Simulation summary

the gas-phase reaction AlBr3(py) → AlBr3 + pyridine, py: pyridine by ωB97M-V//PBE0-D3(BJ) (remark: this method missed its lab check) → ΔH_diss(298 K) of the bond 165.6 kJ mol⁻¹, Gibbs free energy change of the reaction at 298 K and 1 bar 118 kJ mol⁻¹, Gibbs free energy change of the reaction at 500 K and 1 bar 83 kJ mol⁻¹, Gibbs free energy change of the reaction at 700 K and 1 bar 48 kJ mol⁻¹
gas-phase reaction Ru(CO)4(thf) → Ru(CO)3(thf) + CO, thf: tetrahydrofuran by CCSD(T)//PBE0-D3(BJ) → ΔH_diss(298 K) of the bond 94.5 kJ mol⁻¹